slab model of the orthorhombic Pca21 Hf0.5Zr0.5O2 (111) surface (free-standing, 6 cation layers), polarization along c, alternating Hf and Zr planes, 1×2 surface cell, 2 × (OH⁻ on +P, H⁺ on −P), 2 La on Hf sites and 1 O vacancy per 91 Å² cell, dopants in the surface cation layer on the −P side | PBEsol on r2SCAN+rVV10 geometries (remark: the same calculation in r2SCAN+rVV10 missed its lab check; includes a lasting rearrangement of the host) | E_seg(La) relative to mid-slab sites (negative if the segregated site is preferred): -1.686 eV per La